Computed values

pristine molybdenum (110) substrate, surface Mo atom (bonded to H and 10 Mo; level with the adsorbate-free surface's top heavy atom; one of 2 alike) beside reacted H2 (split into 2 × H (on Mo)), coverage 0.89 per nm² by r2SCAN on r2SCAN+rVV10 geometries (remark: other products may be lower) => ground-state q_Bader(Mo) 0.10 e, Q_Bader of Mo (final state, incl. core-hole charge) -0.34 e